When Al3InP2Sb2 (11-20) (R3m) (thickness t = 4.2 Å) is calculated with vdW-DF2, the EA is 3.9 eV.